Calculated properties

Task: estimate the HISS result for N-decorated O vacancy near the interface of amorphous HfO2 on amorphous In3GaZn2O8 (0.0 angstroms inside the HfO2 (amorphous) from interface 2) (remark: one site in one model; the glass itself may hold the carrier; a nearby site is lower; a lower state of another sort isn't counted; includes a wider rearrangement of the stack; the same calculation in HSE06 missed its lab check).
Answer: (+5/+4) charge transition level above the a-In3GaZn2O8 VBM 0.85 eV

Task: estimate the r2SCAN result for oxygen interstitial near the heterointerface of an amorphous Al2O3 film on amorphous In3GaZn2O8 (site 6.2 Å deep on the a-In3GaZn2O8 side of interface 2, coordination 1 In + 2 O for q = +2, 2 In + 1 Zn for q = -2) (remark: one site in one model; the glass itself may hold the carrier; not converged with the cell's size; the same calculation in HSE06 missed its lab check).
Answer: (+2/0) charge transition level above the a-In3GaZn2O8 VBM 0.13 eV